Simulation summary

According to ωB97M-V//ωB97X-D3(BJ), the I⁻ + GaF2⁺ ion-pair channel of gas-phase GaF2I under electron impact (remark: not checked against measurements) has a 0 K thermochemical limit for the reaction of 9.16 eV.

According to CCSD(T)//ωB97X-D3(BJ), the SiBrI⁺ + I + 2e⁻ channel in electron ionization of gaseous SiBrI2 (remark: not checked against measurements) has a 0 K thermochemical limit for the reaction of 10.35 eV.

At the ωB97M-V//ωB97X-D3(BJ) level, the gas-phase dissociative ionization e⁻ + Sn(allyl)Me3 → SnMe3 + allyl⁺ + 2 e⁻ (remark: not checked against measurements) shows a 0 K thermochemical limit for the reaction of 10.35 eV.

According to CCSD(T)//ωB97X-D3(BJ), the gas-phase dissociative ionization e⁻ + InMe(iBu) → InMe⁺ + iBu + 2 e⁻ (remark: not checked against measurements) has a 0 K thermochemical limit for the reaction of 8.37 eV.

At the B2GP-PLYP-D3(BJ)//ωB97X-D3(BJ) level, the reaction CF3CH=CF2(g) + e⁻ → CF3CHCF(g) + F⁻(g) (parent molecule: 1,1,3,3,3-pentafluoropropene) (remark: not checked against measurements) shows a 0 K thermochemical limit for the reaction of 2.06 eV.

At the r2SCAN-D4//ωB97X-D3(BJ) level, the dipolar dissociation (DD) of an isolated GaH2(NiPr2) molecule by electron impact to give GaH2⁻ and isomerized NiPr2⁺ (remark: not checked against measurements) shows a 0 K thermochemical limit for the reaction of 7.31 eV.

At the r2SCAN-D4//ωB97X-D3(BJ) level, the gas-phase dissociative electron attachment e⁻ + Ti(NCO)(OMe)3 → Ti(NCO)(OMe)2 + OCH3⁻ (remark: not checked against measurements) shows a 0 K thermochemical limit for the reaction of 2.73 eV.

According to ωB97M-V//ωB97X-D3(BJ), the appearance of H⁺ from gaseous AsH2(OH) under electron impact (co-products: AsH(OH) + 2 e⁻) (remark: not checked against measurements) has a 0 K thermochemical limit for the reaction of 16.36 eV.

According to r2SCAN-D4//ωB97X-D3(BJ), the gas-phase dissociative ionization e⁻ + AlMe2(NHtBu) → AlMe(NHtBu) + CH3⁺ + 2 e⁻ (remark: not checked against measurements) has a 0 K thermochemical limit for the reaction of 13.40 eV.

At the B2GP-PLYP-D3(BJ)//ωB97X-D3(BJ) level, the HfCl3 + Br⁻ channel of DEA to gaseous HfCl3Br (remark: not checked against measurements) shows a 0 K thermochemical limit for the reaction of 1.37 eV.

According to r2SCAN-D4//ωB97X-D3(BJ), the gas-phase dissociative ionization e⁻ + SnF4(OH2) → SnF4⁺ + H2O + 2 e⁻ (remark: not checked against measurements) has a 0 K thermochemical limit for the reaction of 14.38 eV.

At the B2GP-PLYP-D3(BJ)//ωB97X-D3(BJ) level, the gas-phase dissociative ionization e⁻ + SnH2Cl2 → SnHCl2⁺ + H + 2 e⁻ (remark: not checked against measurements) shows a 0 K thermochemical limit for the reaction of 11.16 eV.